First-principles data

We ran r2SCAN on a (110) slab of TiMnAl$_{2}$ (P4/mmm, #123) (7.8 Å thick) and found that its calculated band gap is 0.00 eV. When a Ga-on-B substitution in Rb$_{3}$BAs$_{2}$ (C2/c, #15) (x_Ga = 12.5%) is calculated with vdW-DF2, the calculated widest gap near the Fermi level is 1.028 eV and the calculated gap between filled and empty levels is 1.028 eV. We ran HSE06 on a neutral Ni vacancy (13-fold site) in Ni$_{6}$In$_{2}$C (P4/mmm, #123) (36-atom supercell, referenced to the pure elements) (remark: doubtful: it includes the strain energy of another functional's geometry) and found that its defect formation energy is 1.10 eV. We ran PBEsol on a (110) slab of Y$_{5}$RhAu$_{4}$ (P4/mmm, #123) (7.5 Å thick) and found that its density of states within about 0.2 eV of the Fermi level is 0.764 states/eV per atom. When a film with its surfaces parallel to the (010) planes of RuPdO$_{4}$ (~10 Å thick ({110} of the parent tetragonal lattice), outermost O replaced by S) is calculated with PBEsol, the mean distance to the nearest neighbour is 1.986 Å, the height between the outermost atoms is 9.934 Å and the distance from a replaced site to the nearest atom of the rest of the film is 2.253 Å. When Sn$_{2}$BiSbSe$_{5}$ (Cm, #8) is calculated with PET-OMAD-S+D3(BJ) (machine-learned potential), the energy of formation is -0.34 eV/atom. When a neutral C vacancy (next to 2 Nb, 3 Ta and 1 V) in Ta$_{3}$NbV$_{2}$C$_{3}$ (Cm, #8) (27 atoms per supercell) is calculated with PBEsol, the density of states within about 0.4 eV of the Fermi level is 0.573 states/eV per atom. When CsGaBiH (P3m1, #156) is calculated with MACE-MPA-0 (machine-learned potential), the bulk modulus is 24 GPa. When Ag$_{5}$Te$_{2}$Se (C2/c, #15) is calculated with r2SCAN, the density of states within about 0.4 eV of the Fermi level is 0.368 states/eV per atom. When the (0001) surface of ScTi3In3 (P63/m) (9.4 Å film) is calculated with r2SCAN+SOC (remark: doubtful: it includes the strain energy of another functional's geometry), the surface energy is 1.25 J/m2. We ran HSEsol on a neutral Pd-on-Rh antisite in LaRhPd2Al4 (R-3m) (32-atom cell) and found that its density of states within about 0.4 eV of the Fermi level is 0.390 states/eV per atom. When a Hf-on-Bi substitution in BiRhF$_{6}$ (R$\bar{3}$, #148) (1 in every 4 substituted) is calculated with HSE06 (remark: doubtful: it includes the strain energy of another functional's geometry), the substitution energy is -5.73 eV.